cubic diamond (carbon), Rh at a substitutional site (Rh_C), charge 0, spin 1/2, about C3v symmetry, nucleus: C with 3 C at 1.48 to 1.52 Å and 1 Rh at 1.83 Å, 3.09 Å from the atom with the most spin, mean of 3 alike
functional: r2SCAN on HSE06 geometries
remark: in a test radical the isotropic part was over 25% off the all-electron value
A_iso(¹³C): 1.59 MHz
b(¹³C) (where A∥ = a + 2b): 2.99 MHz

4H-silicon carbide in P6_3mc, No. 186, pair made of a Ti dopant on a Si site and a Mg dopant on a Si site (Ti_Si–Mg_Si), 4H polytype, charge -1, spin 1/2, on the quasi-cubic site of Si and the quasi-cubic site of Si, about C1 symmetry, nucleus: C with 4 Si at 1.88 to 1.90 Å, 2.86 Å from the atom with the most spin
functional: r2SCAN on HSE06 geometries
remark: in a test radical the isotropic part was over 25% off the all-electron value
A_iso(¹³C): 18.0 MHz
b(¹³C) (where A∥ = a + 2b): 7.27 MHz